Computed values

r2SCAN+SOC gives the neutral carbon interstitial (C_i) in Zn5Au6Mg (space group No. 12) (relative to the pure elements, supercell of 24 atoms) (remark: doubtful: it includes the strain energy of another functional's geometry) a ΔEf of 3.57 eV.
DFT (LDA) gives the neutral oxygen interstitial (O_i) in NbBaAs (space group No. 129) (relative to the pure elements, supercell of 24 atoms) (remark: doubtful: it includes the strain energy of another functional's geometry) a ΔEf of -4.12 eV.
MACE-MPA-0 (machine-learned potential) predicts that neutral aluminum on the cobalt site (Al_Co) (next to 4 Al, 4 Co, 2 Ni and 2 Rh) in Al3Ni2Co6Rh (space group No. 69) (relative to the pure elements, supercell of 36 atoms) has a ΔEf of -0.90 eV.
DFT-PBEsol predicts that a neutral vacant aluminum site (Va_Al) (next to 6 Al, 6 Co and 2 Cu) in Al6CuCo5 (space group No. 65) (relative to the pure elements, supercell of 36 atoms) has a ΔEf of 2.70 eV.
PET-OMat-S (machine-learned potential) predicts that a neutral Co-on-Al antisite (11-fold site) in NbCoAl5 (space group P4/mmm) (28-atom cell, from the pure elements) has a ΔEf of 0.15 eV.
DFT (r2SCAN) gives a neutral O interstitial in Sn3BiTe4 (space group R-3m) (32-atom cell, from the pure elements) a ΔEf of -1.77 eV.
r2SCAN+rVV10 predicts that a neutral potassium self-interstitial (K_i) in RuAgKCl6 (space group No. 149) (relative to the pure elements, supercell of 27 atoms) has a ΔEf of -3.74 eV.
SevenNet-l3i5 (machine-learned potential) predicts that a neutral Y vacancy (next to 3 S and 3 Se) in Y6Se2S3 (space group P-1) (33-atom cell, from the pure elements) has a ΔEf of 1.41 eV.